Simulation summary

With GGA-PBEsol, we obtain for the (010) surface of Pt2GeSi2 (P21/m) (5.4 Å film) a vacuum work function of 4.69 eV.
With PET-OMat-S (machine-learned potential), we obtain for GaIn<sub>5</sub>Zn<sub>2</sub>Sr<sub>2</sub> (Amm2) a B<sub>0</sub> of 40 GPa.